- amorphous oxide of Ga and Zn in the atomic ratio 2:1, Ga atom (bonded to 4 O; 3.94 Å from the defect) at an O vacancy holding one H (charge +1; as H on metal; the missing O was bonded to 3 Ga; nearest metals Ga at 1.8 Å, Ga at 2.0 Å, Ga at 2.3 Å, Ga at 3.3 Å and Zn at 3.4 Å): LAK on r2SCAN geometries (remark: such values missed their lab check; a learned potential made the glass) ⁷¹Ga QCC (C_Q) 11.7 MHz